Relaxed structures from a DFT study of interstitial O near the interface of HfO2/SiO2 on Si(001)

They can include metastable forms and reference structures, such as a clean host or a free molecule. Learned potentials proposed many of the starting structures, and made any amorphous part.

A periodic cell (H4Hf33O131Si122, charge -2), relaxed in HSE06:
290
Lattice="10.8885 0 0 0 10.8885 0 1.0762 -0.3654 37.9438" pbc="T T T"
O 2.868 2.721 0.215
Si 4.046 3.845 0.296
O 8.328 8.113 0.255
Si 9.477 9.26 0.255
Si 1.608 1.718 0.442
Si 2.019 7.048 0.365
Si 4.121 9.391 0.434
Si 7.209 6.968 0.503
Si 7.52 1.787 0.578
Si 9.189 3.566 0.629
Si 0.257 8.142 1.537
Si 2.845 0.048 1.635
Si 8.504 0.011 1.715
Si 5.689 2.778 1.664
Si 3.04 5.462 1.716
Si 8.317 5.379 1.805
Si 5.646 8.192 1.753
Si 0.112 2.755 1.869
Si 4.289 1.376 2.985
Si 9.8 6.792 2.991
Si 1.54 9.522 3
Si 7.051 9.571 3.046
Si 1.575 4.158 3.067
Si 4.352 6.799 3.129
Si 9.794 1.286 3.199
Si 6.938 4.1 3.165
Si 5.646 0.023 4.382
Si 2.941 2.739 4.372
Si 8.361 2.701 4.437
Si 0.227 5.487 4.434
Si 2.923 8.184 4.383
Si 8.419 8.162 4.362
Si 5.655 5.465 4.533
Si 0.27 10.829 4.492
Si 1.619 1.37 5.779
Si 6.993 1.36 5.778
Si 4.261 4.08 5.797
Si 9.746 4.088 5.765
Si 1.579 6.842 5.776
Si 7.071 6.834 5.795
Si 4.298 9.539 5.755
Si 9.746 9.493 5.789
Si 2.964 0.017 7.147
Si 8.375 -0.007 7.104
Si 0.226 2.725 7.12
Si 5.647 2.728 7.127
Si 8.405 5.446 7.15
Si 2.92 5.471 7.126
Si 5.675 8.188 7.125
Si 0.216 8.155 7.153
Si 4.325 1.378 8.51
Si 9.728 1.359 8.462
Si 1.572 4.113 8.478
Si 7.01 4.081 8.482
Si 4.307 6.808 8.478
Si 9.755 6.803 8.523
Si 1.581 9.528 8.482
Si 7.039 9.544 8.491
Si 5.705 0.024 9.85
Si 11.068 -0.023 9.81
Si 8.356 2.705 9.833
Si 2.967 2.785 9.819
Si 5.66 5.443 9.844
Si 2.964 8.183 9.837
Si 11.108 5.439 9.868
Si 8.377 8.171 9.861
Si 1.574 1.379 11.05
Si 9.69 4.083 11.175
Si 1.598 6.821 11.191
Si 6.998 6.811 11.206
Si 4.365 9.538 11.178
Si 9.716 9.534 11.242
Si 7.034 1.36 11.268
Si 4.329 4.104 11.255
Si 2.982 0.091 12.379
Si 11.069 2.652 12.402
Si 11.124 8.173 12.547
Si 5.686 2.728 12.642
Si 2.979 5.521 12.578
Si 8.345 5.454 12.558
Si 5.688 8.183 12.607
Si 8.336 -0.043 12.666
Si 1.54 4.044 13.667
Si 1.684 9.607 13.71
Si 4.285 1.314 13.917
Si 9.793 1.318 13.889
Si 9.745 6.817 13.895
Si 7.018 4.116 14.018
Si 4.265 6.925 14.024
Si 7.009 9.48 14.124
Si 2.624 2.532 15.043
Si 10.948 5.181 15.031
Si 0.565 0.18 15.124
Si 8.736 2.947 15.166
Si 3.283 8.775 15.198
Si 5.103 10.397 15.215
Si 5.858 5.773 15.296
Si 8.261 7.854 15.426
O 1.565 1.396 15.536
O 9.852 4.077 15.59
O 7.084 6.768 15.689
H 0.853 5.796 16.112
O 3.013 3.364 16.367
O 8.222 2.156 16.487
O 11.208 10.249 16.509
H 5.393 -0.063 16.61
O 2.475 8.657 16.633
O 5.115 5.458 16.694
O 8.938 8.116 16.886
Si 1.295 9.385 17.514
O 6.476 3.555 17.697
Si 2.585 3.42 17.939
O 10.075 5.959 17.928
Si 7.864 2.755 17.966
O 1.076 4.039 18.066
Si 5.346 4.654 18.083
Si 9.789 7.535 18.168
O 11.22 8.289 18.19
O 9.219 3.551 18.389
O 2.657 1.932 18.52
O 3.855 4.218 18.57
Si 10.497 4.547 18.635
O 1.985 10.315 18.618
O 7.453 1.621 18.992
O 6.043 5.493 19.252
Si 2.065 0.795 19.497
O 8.966 7.76 19.547
O 11.437 1.27 19.828
O 6.61 10.203 19.924
O 4.241 8.064 19.999
Si 7.518 0.6 20.25
O 10.657 4.769 20.199
O 9.118 0.283 20.378
O 2.922 0.635 20.834
Si 6.365 5.161 20.814
Si 10.39 1.021 21.017
O 7.784 4.451 21.078
Hf 5.768 8.826 21.109
Si 3.313 7.516 21.231
Si 9.067 7.987 21.17
O 3.243 5.888 21.294
O 5.205 4.18 21.393
O 6.334 6.621 21.508
O 1.851 8.091 21.504
O 7.106 1.258 21.65
O 10.285 8.868 21.572
O 10.05 2.414 21.845
Hf 9.653 4.473 21.838
O 7.714 8.566 21.899
Si 3.781 4.558 22.041
O 9.211 6.562 21.989
O 2.769 3.309 22.102
O 11.045 0.233 22.269
O 4.298 8.145 22.377
O 5.231 10.402 22.546
Hf 3.191 1.01 22.775
Hf 0.854 9.128 22.872
O 11.257 4.883 23.105
Hf 7.506 6.692 23.317
O 2.605 10.021 23.319
Hf 6.512 0.868 23.497
O 1.606 1.861 23.643
O 4.858 2.031 23.589
O 3.749 4.84 23.684
O 6.444 5.047 23.836
Hf 10.449 1.56 23.887
O 8.845 4.891 23.927
O 8.406 2.037 23.99
Hf 1.856 3.889 24.07
O 5.971 7.633 24.225
Hf 4.443 9.147 24.194
O 11.543 7.807 24.419
O 3.437 7.312 24.462
O 10.62 -0.189 24.734
Hf 10.428 6.074 24.69
O 8.759 7.466 24.761
O 6.271 10.17 24.846
Hf 7.482 3.636 24.995
Hf 4.972 5.973 24.984
O 3.709 0.39 25.116
O 10.999 3.102 25.184
O 6.555 1.688 25.515
O 1.344 5.515 25.476
Hf 4.518 2.236 25.706
O 2.703 3.094 25.817
O 5.561 4.029 25.923
Hf 2.208 7.337 25.998
O 3.798 8.894 26.244
O 6.703 6.283 26.371
O 8.634 9.793 26.503
O 3.761 5.968 26.601
O 9.774 6.027 26.592
Hf 6.862 -0.229 26.701
Hf 8.295 7.594 26.74
Hf 10.551 10.501 26.729
O 1.25 9.152 26.842
O 1.439 0.863 26.875
O 7.953 3.759 26.917
O 9.927 1.525 27.032
Hf 3.031 10.553 26.953
Hf 0.914 2.798 27.061
O 4.657 0.998 27.394
O 6.555 8.85 27.57
Hf 6.483 4.945 27.886
O 9.949 7.929 28.035
O 1.96 6.953 28.142
O 7.247 1.148 28.168
O 10.372 3.936 28.201
O 2.22 3.795 28.327
Hf 8.855 2.517 28.365
O 4.888 3.706 28.503
Hf 3.354 5.502 28.524
O 8.015 6.15 28.58
Hf 9.94 5.883 28.712
O 5.203 6.426 28.896
O 2.683 9.791 28.921
O 10.589 10.354 28.856
Hf 11.685 8.535 28.953
Hf 5.575 1.902 29.174
O 0.883 1.885 29.442
O 7.266 3.454 29.423
Hf 5.766 8.36 29.364
O 5.363 10.479 29.632
O 3.725 1.522 29.948
O 11.023 6.947 30.131
Hf 2.338 2.971 30.202
O 9.21 1.849 30.276
O 2.861 5.091 30.426
O 7.357 8.246 30.395
Hf 3.584 10.378 30.534
Hf 10.856 0.482 30.568
O 9.521 4.594 30.817
O 4.405 8.492 30.91
O 11.74 9.355 30.892
O 5.842 2.476 31.272
Hf 7.902 3.219 31.38
O 1.942 0.814 31.645
O 1.062 3.664 31.714
Si 10.575 4.461 32.011
Si 7.695 8.421 31.954
O 3.497 3.376 32.109
O 7.077 4.908 32.123
Hf 11.135 7.842 32.102
O 9.147 7.854 32.234
O 9.871 0.106 32.309
O 2.382 7.199 32.273
O 7.448 9.961 32.365
Si 4.818 2.583 32.529
Hf 2.491 5.167 32.462
O 11.224 5.795 32.639
O 7.811 1.723 32.691
O 6.502 7.588 32.778
O 3.219 9.826 32.75
Si 8.408 0.258 32.945
O 4.243 1.117 32.95
Hf 4.052 7.941 32.929
Si 2.739 0.456 33.022
O 4.737 5.942 32.98
Si 6.382 5.938 33.108
O 9.81 3.566 33.162
O 5.425 3.291 33.879
O 11.191 8.682 33.936
O 1.925 0.769 34.355
O 2.431 5.2 34.449
O 7.195 5.843 34.534
O 8.272 0.065 34.581
Si 10.002 3.425 34.793
O 3.431 7.625 34.832
O 11.52 2.868 35.177
O 8.818 2.495 35.349
O 9.275 7.443 35.296
O 3.494 2.51 35.408
Si 5.115 2.775 35.392
O 9.632 4.89 35.367
Si 2.462 6.465 35.434
Si 10.772 8.12 35.361
Si 1.965 1.93 35.481
Si 8.487 6.048 35.494
Si 7.823 1.234 35.584
O 6.212 1.566 35.571
O 11.852 6.995 35.786
O 5.438 3.78 36.649
O 10.799 9.21 36.616
O 2.896 5.898 36.913
O 1.883 1.227 36.951
O 7.853 6.004 37
O 8.144 0.762 37.097
H 5.845 9.601 37.172
H 10.766 3.637 37.259
O 4.108 7.899 37.923

A periodic cell (H4Hf33O131Si122, charge -1, net moment 1 μB), relaxed in HSE06:
290
Lattice="10.8885 0 0 0 10.8885 0 1.0762 -0.3654 37.9438" pbc="T T T"
O 2.867 2.726 0.241
Si 9.479 9.261 0.244
Si 4.046 3.848 0.286
O 8.331 8.117 0.279
Si 1.608 1.719 0.436
Si 2.023 7.047 0.351
Si 4.127 9.395 0.422
Si 7.212 6.968 0.494
Si 7.524 1.79 0.564
Si 9.196 3.57 0.619
Si 0.262 8.143 1.54
Si 2.851 0.05 1.634
Si 8.506 0.016 1.716
Si 5.694 2.78 1.665
Si 3.042 5.464 1.72
Si 8.323 5.378 1.806
Si 5.649 8.195 1.752
Si 0.111 2.757 1.872
Si 4.293 1.379 2.979
Si 9.804 6.793 2.986
Si 1.544 9.525 2.995
Si 7.055 9.573 3.04
Si 1.578 4.158 3.063
Si 4.353 6.803 3.124
Si 9.794 1.288 3.198
Si 6.941 4.102 3.162
Si 5.65 0.026 4.384
Si 2.945 2.739 4.376
Si 8.363 2.704 4.444
Si 0.228 5.487 4.436
Si 2.926 8.188 4.388
Si 8.422 8.163 4.364
Si 5.656 5.466 4.534
Si 0.273 10.829 4.494
Si 1.62 1.371 5.777
Si 6.996 1.361 5.778
Si 4.264 4.081 5.796
Si 9.749 4.09 5.766
Si 1.581 6.842 5.774
Si 7.073 6.835 5.792
Si 4.302 9.543 5.753
Si 9.75 9.493 5.787
Si 8.378 -0.007 7.109
Si 0.229 2.726 7.125
Si 5.65 2.729 7.133
Si 2.923 5.471 7.131
Si 5.677 8.19 7.13
Si 2.967 0.018 7.151
Si 8.406 5.447 7.155
Si 0.219 8.156 7.158
Si 4.326 1.38 8.511
Si 9.73 1.36 8.463
Si 1.574 4.113 8.479
Si 7.012 4.083 8.484
Si 4.31 6.809 8.478
Si 9.755 6.805 8.523
Si 1.584 9.529 8.482
Si 7.041 9.543 8.492
Si 11.07 -0.023 9.817
Si 8.358 2.705 9.842
Si 2.968 2.785 9.828
Si 2.966 8.184 9.843
Si 5.706 0.025 9.857
Si 5.662 5.445 9.853
Si 11.11 5.441 9.873
Si 8.378 8.171 9.869
Si 1.577 1.377 11.053
Si 9.693 4.085 11.177
Si 1.6 6.822 11.192
Si 7 6.813 11.211
Si 4.369 9.536 11.18
Si 9.717 9.535 11.245
Si 7.035 1.359 11.271
Si 4.332 4.104 11.259
Si 2.983 0.09 12.394
Si 11.071 2.653 12.415
Si 2.98 5.522 12.585
Si 8.348 5.453 12.572
Si 5.691 8.184 12.62
Si 11.124 8.171 12.556
Si 8.336 -0.045 12.675
Si 5.688 2.728 12.653
Si 1.54 4.049 13.671
Si 1.687 9.6 13.714
Si 4.289 1.313 13.927
Si 9.795 1.315 13.89
Si 9.748 6.816 13.901
Si 7.02 4.115 14.023
Si 4.262 6.928 14.026
Si 7.009 9.482 14.133
Si 0.567 0.175 15.141
Si 2.623 2.537 15.056
Si 10.954 5.183 15.051
Si 8.738 2.942 15.184
Si 3.283 8.776 15.218
Si 5.108 10.402 15.235
Si 5.855 5.773 15.311
Si 8.266 7.854 15.441
O 1.564 1.397 15.527
O 9.857 4.073 15.584
O 7.085 6.768 15.678
H 0.863 5.798 16.127
O 3.008 3.371 16.372
O 8.22 2.148 16.493
O 11.213 10.24 16.515
H 5.405 -0.057 16.627
O 2.472 8.65 16.641
O 5.105 5.466 16.7
O 8.942 8.116 16.89
Si 1.296 9.379 17.535
O 6.479 3.568 17.672
O 10.073 5.954 17.916
Si 7.857 2.759 17.976
Si 2.582 3.42 17.952
O 1.073 4.04 18.063
Si 5.346 4.656 18.091
Si 9.788 7.526 18.182
O 11.219 8.281 18.196
O 9.218 3.55 18.379
O 2.656 1.926 18.511
O 3.856 4.216 18.571
Si 10.495 4.547 18.643
O 1.991 10.315 18.622
O 7.428 1.632 18.996
O 6.049 5.493 19.251
Si 2.069 0.797 19.506
O 8.956 7.749 19.548
O 11.441 1.272 19.824
O 6.611 10.201 19.911
O 4.243 8.066 19.992
Si 7.515 0.597 20.248
O 10.654 4.777 20.2
O 9.119 0.293 20.349
O 2.93 0.638 20.835
Si 6.367 5.163 20.82
Si 10.386 1.023 21.01
O 7.785 4.449 21.07
Hf 5.767 8.83 21.111
Si 3.314 7.516 21.224
Si 9.064 7.987 21.174
O 3.244 5.887 21.283
O 5.204 4.181 21.387
O 6.337 6.624 21.507
O 1.851 8.092 21.491
O 10.288 8.868 21.55
O 7.114 1.247 21.651
O 10.046 2.416 21.836
Hf 9.648 4.473 21.846
O 7.714 8.572 21.899
Si 3.779 4.559 22.036
O 9.208 6.564 21.99
O 2.767 3.311 22.096
O 11.035 0.231 22.262
O 4.296 8.143 22.372
O 5.232 10.399 22.543
Hf 3.191 1.01 22.783
Hf 0.852 9.124 22.862
O 11.255 4.886 23.1
Hf 7.503 6.695 23.322
O 2.601 10.018 23.311
Hf 6.513 0.865 23.5
O 1.601 1.862 23.636
O 4.859 2.031 23.587
O 3.747 4.841 23.678
O 6.443 5.048 23.833
Hf 10.446 1.559 23.883
O 8.844 4.89 23.923
O 8.402 2.039 23.985
Hf 1.854 3.89 24.066
O 5.968 7.634 24.223
Hf 4.439 9.145 24.191
O 11.541 7.806 24.41
O 3.434 7.31 24.457
O 10.615 -0.189 24.73
Hf 10.426 6.075 24.688
O 8.758 7.467 24.76
O 6.264 10.17 24.846
Hf 7.478 3.635 24.994
Hf 4.969 5.972 24.981
O 3.702 0.394 25.105
O 10.995 3.103 25.178
O 6.554 1.687 25.515
O 1.342 5.516 25.472
Hf 4.516 2.238 25.704
O 2.7 3.094 25.811
O 5.558 4.029 25.919
Hf 2.204 7.338 25.993
O 3.793 8.896 26.237
O 6.701 6.281 26.368
O 8.629 9.794 26.5
O 3.758 5.97 26.599
O 9.772 6.026 26.589
Hf 6.856 -0.231 26.701
Hf 8.291 7.595 26.738
Hf 10.546 10.502 26.725
O 1.245 9.152 26.837
O 1.434 0.865 26.872
O 7.949 3.758 26.916
Hf 3.025 10.554 26.945
O 9.923 1.526 27.028
Hf 0.909 2.8 27.053
O 4.653 0.996 27.389
O 6.553 8.845 27.569
Hf 6.479 4.945 27.884
O 9.945 7.929 28.032
O 1.953 6.951 28.138
O 7.242 1.146 28.167
O 10.368 3.934 28.2
O 2.216 3.793 28.325
Hf 8.851 2.515 28.362
O 4.884 3.703 28.5
Hf 3.349 5.501 28.519
O 8.012 6.147 28.579
Hf 9.938 5.882 28.704
O 5.198 6.424 28.895
Hf 11.683 8.536 28.946
O 2.679 9.789 28.913
O 10.586 10.353 28.854
Hf 5.571 1.9 29.169
O 0.879 1.883 29.447
O 7.261 3.451 29.422
Hf 5.765 8.357 29.361
O 5.356 10.473 29.627
O 3.722 1.518 29.95
O 11.017 6.948 30.131
Hf 2.335 2.969 30.197
O 9.203 1.844 30.276
O 2.855 5.093 30.424
O 7.356 8.246 30.396
Hf 3.576 10.374 30.526
Hf 10.851 0.48 30.564
O 9.517 4.585 30.825
O 4.401 8.488 30.911
O 11.744 9.354 30.888
O 5.842 2.466 31.273
Hf 7.899 3.214 31.374
O 1.943 0.811 31.648
O 1.064 3.662 31.717
Si 10.576 4.457 32.013
Si 7.694 8.423 31.954
O 3.499 3.378 32.106
O 7.076 4.903 32.128
Hf 11.132 7.838 32.089
O 9.146 7.858 32.241
O 9.872 0.103 32.311
O 2.38 7.2 32.276
O 7.445 9.962 32.369
Si 4.817 2.581 32.525
Hf 2.491 5.167 32.454
O 11.223 5.793 32.639
O 7.815 1.727 32.704
O 6.501 7.587 32.779
O 3.224 9.826 32.756
Si 8.408 0.257 32.943
Hf 4.054 7.942 32.921
Si 2.74 0.455 33.022
O 4.241 1.123 32.968
O 4.736 5.941 32.983
Si 6.38 5.938 33.104
O 9.82 3.563 33.173
O 5.424 3.293 33.878
O 11.199 8.675 33.934
O 1.925 0.769 34.358
O 2.424 5.195 34.45
O 7.195 5.843 34.536
O 8.275 0.061 34.583
Si 10.006 3.424 34.797
O 3.435 7.624 34.838
O 11.521 2.869 35.197
O 9.28 7.441 35.309
O 3.496 2.509 35.427
O 8.825 2.494 35.368
Si 5.115 2.774 35.383
O 9.633 4.887 35.38
Si 2.464 6.464 35.424
Si 10.778 8.114 35.353
Si 1.966 1.93 35.478
Si 8.488 6.046 35.487
Si 7.824 1.234 35.576
O 6.215 1.57 35.579
O 11.858 6.999 35.805
O 5.437 3.78 36.649
O 10.798 9.211 36.614
O 2.901 5.892 36.911
O 1.884 1.225 36.955
O 7.853 6.005 37.001
O 8.139 0.756 37.098
H 5.85 9.602 37.16
H 10.791 3.653 37.261
O 4.112 7.901 37.933
